Formula	System	Theory	Remark	Result
amorphous oxide with a metal composition of In:Ga:Zn = 1:4:1	Ga atom (bonded to 4 O; 2.40 Å from the defect) at interstitial H (charge -1; as a hydroxyl; nearest metals Zn at 2.4 Å, Ga at 2.4 Å, Ga at 2.4 Å, Ga at 2.5 Å and Ga at 2.7 Å)	HSE06 on r²SCAN geometries	such values missed their lab check; a learned potential made the glass; metals trap two of the electrons, and in HSE06 such forms are almost never as stable as charge +1; includes a lasting rearrangement of the glass	C_Q(⁷¹Ga) -26.1 MHz
amorphous In-Ga mixed oxide with a molar In-to-Ga ratio of 1:5	Ga atom (bonded to 5 O; 2.77 Å from the defect) at an O vacancy with one H 4.1 Å away (charge +1; as H on metal; the missing O was bonded to 3 Ga; the metals nearest to the vacant site are Ga at 2.2 Å, Ga at 2.6 Å, Ga at 2.9 Å, Ga at 3.1 Å and Ga at 3.1 Å)	DFT-r2SCAN	such values missed their lab check; a learned potential made the glass; the sign means little, as η is near 1	C_Q(⁷¹Ga) -15.2 MHz; asymmetry ηQ of the quadrupole coupling tensor 0.96
amorphous Ga-Zn mixed oxide with a molar Ga-to-Zn ratio of 2:1	Ga atom (neighbours O at 1.84, 1.87 and 1.87 Å; H at 1.56 Å; nearest metal Zn at 3.08 Å; 1.56 Å from the defect) at an O vacancy holding one H (charge +1; as H on metal; the missing O was bonded to 2 Ga and 1 Zn; nearest metals Ga at 1.8 Å, Zn at 2.1 Å, Ga at 2.7 Å, Ga at 3.6 Å and Ga at 3.6 Å)	HSE06 on r²SCAN geometries	such values missed their lab check; a learned potential made the glass	C_Q(⁷¹Ga) -19.8 MHz; asymmetry ηQ of the quadrupole coupling tensor 0.27
amorphous In-Ga mixed oxide with a molar In-to-Ga ratio of 1:2	Ga atom (bonded to 5 O; 3.85 Å from the defect) at an O vacancy (charge +2; the missing O was bonded to 2 In and 1 Ga; nearest metals Ga at 2.1 Å, In at 2.2 Å, In at 2.4 Å, Ga at 2.9 Å and Ga at 3.4 Å)	LAK on r²SCAN geometries	such values missed their lab check; a learned potential made the glass	C_Q(⁷¹Ga) -21.1 MHz
amorphous Ga-Zn mixed oxide with a molar Ga-to-Zn ratio of 5:1	Ga atom (bonded to 4 O; 3.33 Å from the defect) at an O vacancy holding one H (charge -1; as H on metal; the missing O was bonded to 2 Ga and 1 Zn; nearest metals Ga at 1.4 Å, Ga at 1.8 Å, Zn at 2.8 Å, Ga at 3.2 Å and Ga at 3.3 Å)	LAK on r²SCAN geometries	such values missed their lab check; a learned potential made the glass; metals trap two of the electrons; the sign means little, as η is near 1	C_Q(⁷¹Ga) -17.2 MHz
amorphous Ga2O3	Ga atom (bonded to 4 O; 3.27 Å from the defect) at an O vacancy (charge 0; the missing O was bonded to 3 Ga; nearest metals Ga at 1.4 Å, Ga at 1.5 Å, Ga at 2.3 Å, Ga at 3.3 Å and Ga at 3.3 Å)	LAK on r²SCAN geometries	such values missed their lab check; a learned potential made the glass; the sign means little, as η is near 1	C_Q(⁷¹Ga) -18.6 MHz